Crystal  Symmetry  Functional  ΔHf [eV per atom]
PbTiZn2O6  R3, No. 146  DFT (PBEsol)  -1.75